compound  space group  case  method  remark  result
ZrN  No. 225  in tension along [221], other stresses relaxed  RPBE  -  σ_true at 1% tensile strain 3.08 GPa; σ_true at 2.5% tensile strain 7.61 GPa; σ_true at 5% tensile strain 14.8 GPa; σ_true at 7.5% tensile strain 21.4 GPa; σ_true at 10% tensile strain 27.6 GPa; σ_true at 12.5% tensile strain 32.9 GPa
CuAl₂  No. 140  C16 structure, in tension along [001], other stresses relaxed  DFT-PBEsol  -  σ_true at 1% tensile strain 1.54 GPa; σ_true at 2.5% tensile strain 3.49 GPa; σ_true at 5% tensile strain 6.14 GPa; σ_true at 5.6% tensile strain 6.43 GPa; σ_true at 6.2% tensile strain 6.52 GPa
Ni₃Si  No. 221  L12 structure, in tension along [110], other stresses relaxed  DFT-r2SCAN  past the first instability in r2SCAN  σ_true at 12.5% tensile strain 14.5 GPa
TiN  No. 225  ordered alloy with silicon at a site fraction x = 1/8 on the titanium sublattice, neutral Ti7SiN8 cell of symmetry Fm-3m, in tension along [100], other stresses relaxed  DFT-PBEsol  -  σ_true at 1% tensile strain 5.41 GPa; σ_true at 2.5% tensile strain 12.5 GPa; σ_true at 5% tensile strain 21.8 GPa; σ_true at 7.5% tensile strain 28.5 GPa; σ_true at 10% tensile strain 32.6 GPa; σ_true at 11.2% tensile strain 33.4 GPa